{"compound": "α-quartz SiO2", "space_group": "P3221", "system": "vacancy of O, charge +1, spin 1/2, about C1 symmetry", "method": "PBEsol on HSE06 geometries", "remark": "this charge is never the stable one", "total net spin on oxygen atoms [electrons]": 0.27, "total net spin on silicon atoms [electrons]": 0.72}
{"compound": "amorphous In2O3", "system": "O atom (bonded to 4 In at 2.11 to 2.34 Å), defect-free, quenched sample 3", "method": "HSE06 on r²SCAN geometries", "remark": "such values missed their lab check; a learned potential made the glass", "nuclear quadrupole coupling constant C_Q of ¹⁷O [MHz]": -1.92}
{"compound": "α-AlF3(01-12) at its sixfold site", "system": "ligand transfer F* + BCl3 → Cl* + BFCl2, which hands Cl to a top Al atom (originally bonded to 6 F; already with 1 Cl in place of as many F), 1.92 nm² cell", "method": "r²SCAN+rVV10", "ΔZPE_ads (before reaction) [eV]": 0.05}
{"compound": "Si(001)-2×1 with all other surface sites capped by H", "system": "gain peak (mostly the symmetric Ge-H stretch of GeH3 bonded to Ge) in the infrared difference spectrum (after less before, reacting groups only, field normal to the surface, 20 cm-1 line width) of the step Ge2H6(g) → GeH3* + GeH3* (at the two atoms of one dimer (bare Ge and bare Ge)), supercell cross-section 2.4 nm²", "method": "r²SCAN+rVV10", "remark": "the product may have lower forms", "vibrational frequency in the harmonic approximation [cm-1]": 2122}